Computed values

Compound & Symmetry & Method & Volume [Å³ per atom] \\
\hline
CsGaSe$_{2}$ & C2/c, #15 & r2SCAN & 35.0 \\